Computed values

At the HSE06 on r2SCAN geometries level, an O atom (bonded to 1 Ga and 2 Zn; 3.87 Å from the defect) at interstitial H (charge -1; as H on metal; nearest metals Ga at 1.6 Å, Ga at 2.0 Å, Ga at 2.8 Å, Zn at 3.3 Å and In at 3.4 Å) in low-density a-InGaZnO4 (ρ = 4.75 g/cm³) (remark: such values missed their lab check; a learned potential made the glass; usually not the lowest form at this charge) shows a ¹⁷O NMR quadrupolar coupling parameter C_Q of 5.39 MHz.

At the optB88-vdW//r2SCAN+rVV10 level, the reaction [C7H17NO2Si]H* + Ru(EtCp)2 → [C7H17NO2Si]Ru(EtCp)* + EtCpH (Ru(EtCp)2 = bis(ethylcyclopentadienyl)ruthenium) at a full inhibitor layer of (3-aminopropyl)triethoxysilane (bound by APTES + H* → SiC7H18NO2* + C2H6O; 1.4 per nm²), less one molecule per cell, on amorphous SiO2 with 4.1 OH per nm² (1.45 nm² cell) (remark: not checked against measurements; one patch of a glass that a learned potential made; other bonds change too; the slab has a lower form) shows an energy of the adsorbed products relative to the separated reactants of 0.11 eV.

At the r2SCAN+rVV10 level, AlMe3 adsorbed on W(110), with half a layer of O in threefold hollows (2×1) (adsorbed without dissociation, 0.88/nm²) (remark: at best metastable, as a reacted form is lower in r2SCAN+rVV10) shows a Bader charge on the adsorbate (net, positive for electron loss) of 0.29 e and a work function change upon adsorption of -0.30 eV.

According to PBEsol on r2SCAN+rVV10 geometries, a freestanding (100)-oriented antipolar Pbca HfO2 thin film with a thickness of 6 cation layers (orientation given for a 10.0 × 5.2 × 5.0 Å bulk cell, each surface carrying 1 adsorbed HCl per 26 Å²) (remark: not checked against measurements; sensitive to the arrangement of H) has an absolute value of the vacuum-level discontinuity across the film of 0.00 eV.

According to rev-vdW-DF2//r2SCAN+rVV10, the removal of one surface atom as CuCl2(g) on Cl/Cu(100) with 3.9 Cl atoms nm⁻² adsorbed on the originally clean surface (1.01 nm² slab cell) (remark: not checked against measurements; an upper bound) has an energy cost of removal at the easiest site found, with any ligands abstracted from the surface of 4.42 eV.

At the r2SCAN meta-GGA level, a Zn atom (bonded to 4 O; 2.99 Å from the defect) at interstitial H (charge -1; as a hydroxyl; nearest metals Zn at 2.3 Å, Zn at 2.5 Å, In at 2.8 Å, In at 2.8 Å and Zn at 2.9 Å) in a-In–Ga–Zn–O with cation ratio In:Ga:Zn = 3:1:2 (remark: such values missed their lab check; a learned potential made the glass; it may ionize in a larger cell; metals trap two of the electrons, and in HSE06 such forms are almost never as stable as charge +1) shows a ⁶⁷Zn NMR quadrupolar coupling parameter C_Q of -9.3 MHz and a quadrupolar asymmetry parameter η_Q of 0.30.

According to rev-vdW-DF2//r2SCAN+rVV10, the etch step (*Si)(*SiH)2SiF + HCl(g) → (*SiH)2SiClF + *SiH (HCl breaking the Si-Si back bond) on H/Si(110) at a coverage of one H on every top-layer Si atom (A_cell = 1.25 nm²) (remark: not checked against measurements) has an energy change on adsorption of the intact reactant (negative if bound) of -0.23 eV and an E(product) − E(separated reactants) of -0.59 eV.

According to r2SCAN ΔSCF on r2SCAN+rVV10 geometries, a C atom (bonded to O and N; one of 4 alike) of gaseous tetrakis(isocyanato)silane (Si(NCO)4) (free gas-phase molecule) has a C 1s binding energy (referenced to the vacuum level, calibrated to one measured line) of 295.65 eV, a carbon 1s core-electron binding energy shift (ΔCEBE) from C bonded to 4 H in gaseous CH4 of 4.81 eV, a ΔBE_initial(C 1s) vs. C bonded to 4 H in CH4(g) of 5.09 eV and a screening term in ΔE_B(C 1s) relative to C bound to 4 H in CH4(g) of -0.28 eV.

At the a mean-field microkinetic model on optB88-vdW//rev-vdW-DF2 (worse than guessing on published processes) level, thermal ALD of Ru on Ru(0001) using Ru(TMM)(p-cymene) followed by H2O (doses: 10 Pa for 2 s then 100 Pa for 10 s, with 5 s purges, cymene: p-cymene, tmm: trimethylenemethane) (remark: this model missed its lab check; the model has no sink for the precursor's carbon, so any that stays limits growth; no sign that the precursor is stable; the window has gaps) shows an ALD window upper limit (scan range 50–400 °C) of 400 °C.

According to rev-vdW-DF2 with HSE06 band edges, interstitial Mg in 2H-molybdenum diselenide (atoms exchanged with reservoirs of the pure elements) (remark: a lower state may be missing; not checked against measurements) has a defect formation energy E^f for a mid-gap Fermi level of 0.41 eV and a most stable charge state with the Fermi level at midgap of 2 e.

At the rev-vdW-DF2 level, Mo(PhEt)2 adsorbed on Mo(110) (PhEt: ethylbenzene) shows a ΔE_ZPE upon adsorption of -0.15 eV, a Bader charge on the adsorbate (net) of -0.63 e, a ΔΦ (after minus before adsorption) at one adsorbate per 1.75 nm² of -1.07 eV and a highest harmonic vibrational frequency of the adsorbate of 3103 cm-1.

According to r2SCAN+rVV10, the reaction [CH3O3S]* + Hf(NMe2)4 → NMe2* + [CH3O3S]Hf(NMe2)3 (Hf(NMe2)4 = tetrakis(dimethylamido)hafnium) at a full inhibitor layer of methanesulfonic acid (bound by MeSO3H + NH2* → CH3SO3* + NH3; 3.4 per nm²) on a-Si3N4 with 4.3 NH2/nm² and 4.3 NH/nm² (in-plane cell area 1.16 nm²) (remark: not checked against measurements; its edge-sharing tetrahedra may be unusually reactive; one patch of a glass that a learned potential made; the slab has a lower form) has an energy of the adsorbed products relative to the separated reactants of -1.35 eV and an energy of the separated products relative to the separated reactants of -0.50 eV.